[MACE-MPA-0 (machine-learned potential)] Ti4Rh [R-3m, no. 166]: heat of formation = -0.35 eV per atom
[r2SCAN] BaYAuTe3 [Cmcm, no. 63]: heat of formation = -1.47 eV per atom
[r2SCAN] Ta4ZnAlN2 [P-6m2, no. 187]: heat of formation = -0.65 eV per atom
[TM] HfAg2 [P6/mmm]: heat of formation = 0.02 eV per atom
[r2SCAN] SnGeSi2O8 [P2/m]: heat of formation = -2.26 eV per atom
[MACE-MPA-0 (machine-learned potential)] BaRh2O6 [P-31m, no. 162]: heat of formation = -1.34 eV per atom
[MACE-MPA-0 (machine-learned potential)] TlCdInI6 [P312]: heat of formation = -0.71 eV per atom
[PBEsol] SrYAu2Ga2 [P-3m1, no. 164]: heat of formation = -0.78 eV per atom
[AM05] W7Ag [C2/m, no. 12] (remark: doubtful: it includes the strain energy of another functional's geometry): heat of formation = 0.31 eV per atom
[rVV10] Mo3Te5Se [R3, no. 146]: heat of formation = -0.16 eV per atom
[PBEsol] Ba2CdBi2 [Cmc21, no. 36]: heat of formation = -0.79 eV per atom
[HSE06] SrMgZn2F8 [Cmmm]: heat of formation = -3.13 eV per atom
[SevenNet-l3i5 (machine-learned potential)] Ti5Cr [P-1, no. 2]: heat of formation = 0.01 eV per atom
[PBEsol] YCuPdIn [F-43m, no. 216]: heat of formation = -0.57 eV per atom
[PBEsol] SrSiN2 [I-42d]: heat of formation = -1.26 eV per atom
[PBEsol] Ti4TaMo3Al2 [P4mm, no. 99]: heat of formation = -0.26 eV per atom